1. Mn2NiO8, technetium on the manganese site in a sheet, substituted fraction x = 1/6: DFT (PBEsol) net spin moment of the cell 6 μB, largest spin moment on one atom 1.279 μB
2. MnP-type VS, (110) slab, d_slab = 8.3 Å: DFT (PBEsol) (remark: doubtful: the cells may differ in a second way, such as a distortion that only some of them made, so their differences needn't come from the stated change) surface energy 1.65 J/m²
3. monoclinic Hf8CN7 in P2/m, neutral nitrogen-site vacancy (site 4 of 5), 32-atom supercell, referenced to the pure elements: DFT (r2SCAN) (remark: doubtful) formation energy 3.62 eV
4. Ca2Rh2Sb in C2/c, (100) surface, 14.4 Å film: HISS density of states within about 0.2 eV of the Fermi level 0.279 states/eV per atom
5. H2Cd2O3, neutral hydrogen-site vacancy in a sheet, 28-atom supercell, referenced to the pure elements: DFT (PBEsol) formation energy 2.64 eV
6. orthorhombic ordered Sn0.25Ge0.75 in Cmcm, (001) slab, slab thickness 4.2 Å, H-passivated: DFT (PBEsol) ionization potential 4.87 eV
7. orthorhombic NiGaAlO4 in Imma, indium on the gallium site, substituted fraction x = 1/4: DFT (PBEsol) (remark: not the ground state) net spin moment of the cell 8 μB, largest spin moment on one atom 1.550 μB
8. monoclinic CdSn5Se6 in C2/m, (010) slab, d_slab = 18.8 Å: TM (remark: doubtful: the gap is so narrow that the bands may be crossed or inverted) theoretical smallest direct gap 0.033 eV